First-principles data

Calculations on Fe₃Co₂Pt (No. 164) with HSE yield a D(E) averaged from about 0.2 eV below to about 0.2 eV above E_F of 0.318 states/eV per atom, a near-E_F spin polarization of -34.34 % and a maximum atom-resolved spin moment of 3.470 Bohr magnetons. Calculations on the (001) nickel metasilicate surface (No. 15) (d_slab = 7.3 Å) with optB88-vdW yield a net spin moment of 0.40 μB/atom.